DFT results

1. LaPtAlGe (space group Cmcm, #63): r²SCAN ΔHf -1.15 eV per atom
2. MgVSbO6 (space group Cm, #8): r²SCAN ΔHf -2.23 eV per atom